formula & symmetry & case & theory & lowest optical phonon at the zone centre (negative if imaginary) [cm⁻¹] \\
\hline
trigonal tin ditelluride (SnTe$_2$) & P-3m1 & - & BEEF-vdW & 90.30 \\
monoclinic Rb$_2$PbCd$_2$Te$_4$ & C2/m & with the lattice vectors of Rb$_2$PbCd$_2$Se$_4$ & DFT (PBEsol) & 40.84 \\